Simulation summary

With transition-state theory on rev-vdW-DF2//r2SCAN+rVV10, we obtain for the reaction O-H* + O-SiF3* → (O)2SiF2* + HF (later ligand exchange; following O-H* + SiF4 → O-SiF3* + HF; the grafted Si is bonded to one O of the surface) on amorphous SiO2 with 4.1 OH per nm² (1.45 nm² cell) (remark: r2SCAN+rVV10 missed its lab check on barriers; a higher saddle may lie on the way; one patch of a glass that a learned potential made) a log10 of the rate coefficient for crossing the barrier, in s⁻¹, at 100 °C of 0.3, a log10 of the rate coefficient for crossing the barrier, in s⁻¹, at 200 °C of 2.5, a log10 of the rate coefficient for crossing the barrier, in s⁻¹, at 300 °C of 3.9 and a log10 of the rate coefficient for crossing the barrier, in s⁻¹, at 400 °C of 4.9.
Calculations on the reaction Ge-H* + WF6 → Ge-WF5* + HF (ligand exchange on a hydrogen-ended surface) on Ge(111) with one H atom bonded to every first-layer Ge atom (surface supercell of 1.25 nm²) with transition-state theory on HSE06-D3(BJ)//r2SCAN+rVV10 with a ωB97M-V cluster correction (remark: not checked against measurements; its electronic state is in doubt) yield a log k (base 10, s⁻¹) referenced to the adsorbed state, T = 100 °C of -12.8, a log k (base 10, s⁻¹) referenced to the adsorbed state, T = 200 °C of -7.7, a log k (base 10, s⁻¹) referenced to the adsorbed state, T = 300 °C of -4.3 and a log k (base 10, s⁻¹) referenced to the adsorbed state, T = 400 °C of -2.0.
Calculations on the etch step (*N)3Si(NH2) + HF(g) + HF(g) → (*N)2SiF(NH2) + *NH + HF(g) (HF breaking the Si-N back bond, with a second HF as the proton's relay) on amorphous Si3N4 with 4.3 NH2 and 4.3 NH per nm² (site with one Si atom initially bonded to four N atoms (1.73, 1.73, 1.79, 1.79 Å), 1.16 nm² surface cell) with transition-state theory on r2SCAN+rVV10 (remark: this method missed its lab check on barriers; a higher saddle may lie on the way; its edge-sharing tetrahedra may be unusually reactive; one patch of a glass that a learned potential made; one site of one small amorphous model; the saddle may be that of another motion; the surface is metastable, as it has a lower form) yield a common logarithm of the elementary-step rate constant in s⁻¹ at 25 °C, referenced to the adsorbed state of -1.7, a common logarithm of the elementary-step rate constant in s⁻¹ at 250 °C, referenced to the adsorbed state of 4.4 and a common logarithm of the elementary-step rate constant in s⁻¹ at 600 °C, referenced to the adsorbed state of 7.7.